Calculated properties

Compound, Theory, Remark, "Upper bound on the rate constant as log10(k/s⁻¹), 300 °C, 100 Pa N2"
gas-phase reaction AlH(CH3)I → AlH(CH3) + I, a collision-limit estimate on CCSD(T)//PBE0-D3(BJ) with Lindemann falloff, not checked against measurements, -16.7